## bare (110)-oriented molybdenum surface, Zr atom (bonded to 4 N) of intact adsorbed Zr(NMe2)4, θ = 0.89 nm⁻²
r²SCAN+rVV10 results
shortest bond length Zr-N: 2.09 Å
longest bond length Zr-N: 2.22 Å
height above the adsorbate-free surface's top heavy atom: 2.7 Å